When rhombohedral YSc2In2N5 (R3m) is calculated with PBEsol, the E_form is -1.13 eV atom⁻¹.
When monoclinic ordered Hf0.5Zr0.5Se2 (P2_1/m) (-3% [100] uniaxial strain, lateral dimensions fixed) is calculated with HSE06@PBE, the calculated band-gap energy is 1.42 eV.
Experimentally, AlSb (zincblende, F-43m) has a smallest direct gap of 2.2 eV (300 K). When wurtzite AlSb (P6_3mc) is calculated with PBEsol, the calculated minimum vertical band gap is 1.007 eV.
We ran GFN1-xTB (tight binding) on tetragonal TiSi3C4 (P-4m2) (uniaxial strain ∥ [001]: +1.2%) and found that its total energy per atom referenced to zero strain is 0.904 meV atom⁻¹ and its stress along the uniaxial loading direction (positive for tension) is 2.152 GPa.
We ran MS2 on a freestanding sheet of Bi5SbSeTe8 and found that its directional harmonic mean hole mass ⟨1/m_h*⟩⁻¹ is 0.579 mₑ.
When tetragonal PbTiO3 (P4mm) (+1.6% biaxial strain in the (001) plane) is calculated with PBE (remark: doubtful: it relaxed to a cell whose proportions differ from the given one's by over 8%), the total energy per atom referenced to zero strain is 3.510 meV atom⁻¹ and the mean in-plane normal stress in the tension-positive convention is 2.374 GPa.
We ran PBE+U on monoclinic Sr2MnB2O6 (P2_1/c) and found that its net magnetic moment μ is 0.00 μB/atom.
In experiments on MnSe (NaCl type, Fm-3m), the band gap is 2.5 eV. When hexagonal MnSe (P6_3/mmc) is calculated with optB88-vdW (remark: not the ground state), the calculated band-gap energy is 0.00 eV.
When TaVN (P4/nmm) is calculated with PBEsol, the E_form is -1.01 eV atom⁻¹.
We ran MACE-MPA-0 (machine-learned potential) on orthorhombic AgMgHBr2 (Pmmm) (remark: without LO-TO splitting) and found that its highest Γ-point phonon frequency is 1687 1/cm.
We ran WC on orthorhombic Ga3N2As (Imm2) and found that its volume per atom is 14.8 Å³/atom.
When tetragonal LuNbO4 (P-4m2) is calculated with PBE (remark: doubtful), the conduction-band effective mass is 0.64 mₑ.
We ran MACE-MPA-0+D3(BJ) (machine-learned potential) on orthorhombic ordered Ge0.5Sn0.5O2 (Cmmm) and found that its volume per atom is 10.9 Å³/atom.
In the lab, unstrained TiN (cubic, Fm-3m) shows a shear modulus of 192 GPa. In the lab, unstrained TiN (rock-salt, Fm-3m) shows a Young's modulus of 466 GPa. We ran PBE on TiN (cell parameters taken from ZrN) and found that its N(E) within ~0.2 eV of E_F is 0.601 states/eV per atom, its mean carrier speed at the Fermi energy is 5.361 10⁵ m/s, its G_VRH is 80.63 GPa, its aggregate Young's modulus Y (VRH) is 185.2 GPa, its elastic stiffness constant C11 is 145.3 GPa and its elastic stiffness constant C12 is 58.99 GPa.
We ran PBEsol on cubic Mg4SnSiO8 (F-43m) and found that its directional harmonic mean hole mass ⟨1/m_h*⟩⁻¹ is 3.027 mₑ.
In the lab, unstrained CdGa2Se4 (I-4) shows a smallest direct gap of 2.41 eV (optical absorption). When tetragonal CdGa2Se4 (I-4) (cell parameters taken from CdGa2S4) is calculated with PBEsol, the calculated minimum vertical band gap is 1.475 eV.
When VNbO4 (Cmmm) is calculated with PBEsol, the N(E) within ~0.2 eV of E_F is 0.564 states/eV per atom, the spin polarisation in the vicinity of the Fermi level is 82.55 % and the maximum spin magnetic moment on a single atom is 1.482 μ_B.
When HfCrFe2 (P4/mmm) (-3.6% uniaxial strain along [001], other dimensions held) is calculated with PBEsol, the softest optical mode frequency at q = 0 (negative if unstable) is 114.6 1/cm.
When In2AlSbAs2 (Imm2) is calculated with r²SCAN+D3(BJ)-ATM+SOC (remark: doubtful: the gap is so narrow that the bands may be crossed or inverted), the calculated minimum vertical band gap is 0.129 eV.
We ran PET-OMat-S (machine-learned potential) on monoclinic Sn6SSe2Te3 (C2/m) and found that its E_form is -0.36 eV atom⁻¹.
As measured, SrTiO3 (Pm-3m) has a band gap of 3.2 eV (298 K). We ran PBE on cubic SrTiO3 (Pm-3m) and found that its calculated band-gap energy is 1.84 eV.
When Ge4SSe3 (Pm) (+1% uniaxial strain along [010], other dimensions held) is calculated with rev-vdW-DF2 (remark: doubtful), the directional harmonic mean hole mass ⟨1/m_h*⟩⁻¹ is 0.497 mₑ.
When tetragonal ordered W0.75Mo0.25O3 (I4mm) (+1.6% [001] uniaxial strain, lateral dimensions fixed) is calculated with r2SCAN (remark: doubtful), the directional harmonic mean hole mass ⟨1/m_h*⟩⁻¹ is 1.605 mₑ.
When tetragonal MgAl2TiO6 (P4/mmm) is calculated with r2SCAN, the E_form is -2.66 eV atom⁻¹.